Task: estimate the r²SCAN result for orthorhombic TlBH4 (thallium borohydride) [Imm2].
Answer: nearest neighbours (B–H) 1.23 Å and nearest neighbours (Tl–H) 2.65 Å

Task: estimate the r2SCAN+U result for trigonal CaUNbO6 [P-31c].
Answer: mean electron effective mass 7.70 electron masses